Simulation summary

GGA-PBEsol run on MnAu4 in I4/m (remark: without LO-TO splitting) finished: top zone-centre optical mode = 170 cm^-1
GGA-PBEsol run on Y2Sc2O in P4/mmm finished: ρ_0λ within the basal plane = 13.27 10⁻¹⁶ Ω m², ρλ figure of merit for c-axis transport = 11.19 10⁻¹⁶ Ω m², Poisson's ratio from the Hill-averaged bulk and shear moduli = 0.240, longitudinal wave speed c_L in a polycrystal = 5.491 km s⁻¹, transverse sound velocity v_t of the polycrystalline aggregate = 3.211 km s⁻¹, Debye temperature from elastic constants = 385.2 K